{"formula": "Y6Si2PSe3", "sg": "C2/m", "xc": "r2SCAN", "shear modulus μ [GPa]": 51.9, "tensile modulus [GPa]": 127, "Poisson's ratio σ": 0.22, "crystal density [g/cm³]": 4.86, "bulk modulus (K) [GPa]": 76.1, "universal anisotropy index (5G_V/G_R + K_V/K_R − 6)": 0.47}